Compound & Symmetry & System & Functional & Remark & Result \\
\hline
hexagonal ordered Ge$_{1.5}$Si$_{1.5}$N$_4$ & P$\bar{6}$ & - & r²SCAN0 & - & theoretical band gap 5.89 eV \\
monoclinic C$_2$HgN$_2$Se$_2$ & P2$_1$/c & - & LDA & - & theoretical band gap 2.37 eV \\
monoclinic C$_7$H$_8$N$_4$Te & P2$_1$ & (010) in-plane biaxial strain of -1% & HSE06+D3 & - & theoretical band gap 2.43 eV \\
ZrPd & P4/nmm & on the lattice of NbPd & PBEsol & - & bulk modulus B 216 GPa \\
rhombohedral MgCuSSe & R3m & - & PBEsol & - & volume 21.1 Å³ per atom \\
tetragonal Y$_3$PdZn$_2$ & P4/mmm & uniaxial [001] strain of -2.4% & PET-OMat-S (machine-learned potential) & - & volume 22.2 Å³ per atom \\
rhombohedral LaZnGeI & R$\bar{3}$m & - & rev-vdW-DF2 & - & theoretical E$_g$^dir 0.698 eV \\
SnInO4 & I-4m2 & -1.2% biaxial strain in the (110) plane & r²SCAN & - & out-of-plane strain ε$_⊥$ for the (110) orientation 1.628 % \\
C6H4BrN3 & Fdd2 & - & rVV10 & doubtful & m$_e$* 1.26 m_e \\
orthorhombic Mg$_3$Be$_2$Se$_2$Te$_3$ & Imm2 & - & MACE-MPA-0 (machine-learned potential) & - & frequency of the lowest Γ-point optical mode (negative values denote imaginary frequencies) 26.71 cm-1 \\
cubic CsPCl$_6$ & F$\bar{4}$3m & - & PET-OMat-S (machine-learned potential) & - & Hill shear modulus 1.45 GPa; Hill Young's modulus E$_H$ 3.95 GPa; elastic stiffness coefficient c$_{11}$ 5.68 GPa; elastic stiffness coefficient c$_{12}$ 4.09 GPa; elastic stiffness coefficient c$_{44}$ 2.18 GPa; Poisson's ratio (Hill) 0.358 \\
Ga6AlN2As5 & Cm & - & r²SCAN & - & harmonic mean of the directional hole effective masses 0.127 m_e \\